Within DFT (PBE), neutral interstitial C in Sr2TiNbO6 (P4/mmm) (30-atom host supercell, chemical potentials taken from the elemental phases) (remark: doubtful: it includes the strain energy of another functional's geometry) is found to have a defect formation energy of 4.73 eV.
ZnH2SeO5 (C2/c) was studied in DFT (PBE), where its mean electron mass equals 0.49 m_e.
Within DFT (PBEsol), a (010) slab of orthorhombic Mo2C (thickness t = 12.0 Å) is found to have a mean distance to the nearest neighbour of 2.069 Å, a distance between the film's outermost nuclei of 10.62 Å and a shortest distance between two atoms of 2.015 Å.
Ni2GeSi (Pmc21) was studied in PET-OMat-S (machine-learned potential) (remark: without LO-TO splitting), where its top optical phonon equals 363 cm-1.
A (110) slab of rock-salt SnSe (Fm-3m) (thickness t = 10.5 Å) was studied in DFT (PBEsol), where its surface energy equals 0.45 J/m2.
Within MACE-MPA-0 (machine-learned potential), a (110) slab of Mg2AuCd (Fm-3m) (thickness t = 9.4 Å) is found to have a surface energy of 0.58 J/m2.
Se replacing S (site 4 of 5) in a sheet of Nb2W2MoS10 (1 out of 20) was studied in MACE-MPA-0 (machine-learned potential), where its substitution energy equals 0.32 eV.
A neutral O vacancy (site 7 of 10) in Ta3NbO10 (Pm) (28-atom cell) was studied in r2SCAN meta-GGA, where its largest shift of a host atom equals 0.953 Å.
Si2CGe (Pmn21) was studied in DFT (PBE), where its density of states within about 0.2 eV of the Fermi level equals 0.120 states/eV per atom.
SnCuO2 (Cm) was studied in PBE+rVV10L, where its density of states at the Fermi level equals 0.274 states/eV per atom.
Within DFT (PBEsol), ScInGa2Al4P8 (Pm) is found to have a mean electron mass of 0.60 m_e.
N substituting for O (site 2 of 6) in TaNbO5 (P2/m) (1 in 20) was studied in DFT (PBEsol), where its substitution energy equals 4.92 eV.
Within PBE0, C replacing N (next to 3 Ge and 1 Si) in SnGe4SiN8 (C2/m) (6.25% C doping) (remark: doubtful) is found to have a net spin moment of the cell of 1 μB.
Cl replacing S in Mg4Se3S (Pm-3m) (1 out of 4) was studied in DFT-LDA (remark: doubtful), where its net spin moment of the cell equals 0.010 μB and its largest spin moment on one atom equals 0.001 μB.
Within HSE06@PBE, a (010) slab of Sr3As4 (Fdd2) (thickness t = 8.9 Å) is found to have a calculated smallest direct gap of 1.342 eV.
Within DFT (PBE), a neutral vacant Si site in β-Si3N4 (P63/m) (Si-rich limit, 42-atom supercell) (remark: doubtful: it includes the strain energy of another functional's geometry) is found to have a defect formation energy of 11.41 eV.
L12 MnPt3 (Pm-3m) was studied in DFT-LDA, where its density of states within about 0.2 eV of the Fermi level equals 0.898 states/eV per atom, its spin polarisation near the Fermi level equals 36.30 % and its largest spin moment on one atom equals 3.566 μB. Measurements on it find an ordered moment of 3.64 μB (Cu3Au type, for Mn, ordered state).
Within DFT (PBE), AuPb4 (Ccce) (remark: doubtful: the average over energy may be far from the value at the Fermi level itself, and can even change the other way) is found to have a density of states within about 0.4 eV of the Fermi level of 0.497 states/eV per atom.
Within DFT (PBEsol), the (110) surface of BaFe2S3 (Cmcm) (13.2 Å film) (remark: doubtful) is found to have a work function of 3.38 eV.
A (11-20) slab of MgCd2ZnO4 (P3m1) (thickness t = 6.8 Å) was studied in MACE-MPA-0 (machine-learned potential), where its surface energy equals 0.73 J/m2.
Within r2SCAN+rVV10, LuYAl2O6 (Imm2) is found to have a calculated widest gap near the Fermi level of 5.065 eV and a calculated gap between filled and empty levels of 5.065 eV.
The (110) surface of CsCl-type CsI (Pm-3m) (13.2 Å film) was studied in MACE-MPA-0 (machine-learned potential), where its surface energy equals 0.14 J/m2.
Eu substituting for In in InGaN2 (P-4m2) (under -0.5% of biaxial strain in the (001) plane (on the ordered crystal's own axes), 25% Eu) was studied in r2SCAN meta-GGA, where its net spin moment of the cell equals 6 μB and its largest spin moment on one atom equals 5.992 μB.
A (110) slab of B2 ZrRu (Pm-3m) (thickness t = 4.6 Å) was studied in DFT-LDA (remark: doubtful: it includes the strain energy of another functional's geometry), where its surface energy equals 2.23 J/m2.